zinc-blende AlAs (F-43m), Be on Al's site next to a vacancy of As, charge +2, atom: Be with 3 As at 2.21 Å, part of the defect
functional: HSE06 ΔSCF on r2SCAN geometries
remark: such values missed their lab check, which had only other elements; one k-point can split like atoms by about 0.3 eV
Be 1s BE shift referenced to the beryllium-on-aluminum defect with charge -1: 1.39 eV